Calculated properties

Formula  Symmetry  Functional  Calculated Eg^dir [eV]  Calculated SOC-corrected band gap [eV]  Calculated direct band gap with SOC [eV]
AuBr3I2Rb6  #12  HSE06 hybrid DFT  4.03  3.95  3.97